When a surface Si atom (bonded to O and 2 Si, and to O of the adsorbate; 1.4 Å below the adsorbate-free surface's top heavy atom) beside reacted MeCHO (inserted into a surface Si-Si bond) on Si(100)(2×1) with 0.5 ML OH and 0.5 ML H paired on each dimer, with OH confined to one side of the row (0.85 nm⁻² coverage) is calculated with r2SCAN+rVV10 (remark: other products may be lower), the d(Si–O) is 1.65 Å, the d_min(Si–Si) is 2.33 Å, the longest Si–Si bond is 2.37 Å and the distance from surface Si to the bonded O atom of the adsorbate is 1.64 Å.
We ran r2SCAN+rVV10 on a surface Si atom (bonded to O and 2 C, and to C of the adsorbate; 1.4 Å below the adsorbate-free surface's top heavy atom) beside reacted hexafluorobutadiene (turned into C5H3F6 (with CH3 from the slab, on Si)) on silylated SiO2 (α-cristobalite, (101) face) with 2.4 –OSi(CH₃)₃ and 2.4 residual OH per nm² (0.61 nm⁻² coverage) (remark: one of several forms of this termination; other products may be lower) and found that its d(Si–O) is 1.66 Å, its d(Si–C) is 1.85 Å and its distance from surface Si to the bonded C atom of the adsorbate is 1.97 Å.